Task: estimate the TM result for TiMn2Ga (No. 123) (remark: doubtful).
Answer: density of electronic states g(E) within roughly 0.2 eV on either side of the Fermi level 0.453 states/eV per atom, mean magnitude of the group velocity on the Fermi surface 2.685 10⁵ m/s, spin polarisation near the Fermi level -49.07 % and largest local spin magnetic moment μ_spin 1.858 Bohr magnetons

Task: estimate the v2-sregTM result for Lu4CTe3 (No. 65).
Answer: density of electronic states g(E) within roughly 0.2 eV on either side of the Fermi level 0.340 states/eV per atom

Task: estimate the PBEsol result for ordered Zr0.5Ti0.5PdSi2 (No. 6) (-0.75% (001) biaxial strain).
Answer: density of electronic states g(E) within roughly 0.2 eV on either side of the Fermi level 0.421 states/eV per atom, strain energy 1.011 meV per atom and average in-plane stress (σxx + σyy)/2 (tensile > 0) -1.393 GPa

Q: What does PBEsol give for Y3NiZn2Al3 (No. 189) (uniaxially strained by -2% along [0001])?
A: The density of electronic states g(E) within roughly 0.2 eV on either side of the Fermi level is 0.649 states/eV per atom, the strain energy is 0.757 meV per atom and the uniaxial normal stress (compression negative) is -0.559 GPa.

Task: estimate the r2SCAN result for PdB (No. 141).
Answer: density of electronic states g(E) within roughly 0.2 eV on either side of the Fermi level 0.281 states/eV per atom

Q: What does r2SCAN give for Au4Mg3 (No. 71) (lattice parameters set to Au4Ag3 values)?
A: The density of electronic states g(E) within roughly 0.2 eV on either side of the Fermi level is 0.261 states/eV per atom.

Task: estimate the r2SCAN result for TiTaIrRu5 (No. 25).
Answer: density of electronic states g(E) within roughly 0.2 eV on either side of the Fermi level 1.091 states/eV per atom, GH 130.7 GPa, isotropic Young's modulus in the Voigt–Reuss–Hill (VRH) scheme 341.0 GPa, ν (Hill average) 0.304, isotropic aggregate VP 5.880 km/s and polycrystalline transverse sound velocity 3.119 km/s

Q: What does LDA give for LaYLiAl (No. 99)?
A: The density of electronic states g(E) within roughly 0.2 eV on either side of the Fermi level is 0.720 states/eV per atom and the mean magnitude of the group velocity on the Fermi surface is 2.556 10⁵ m/s.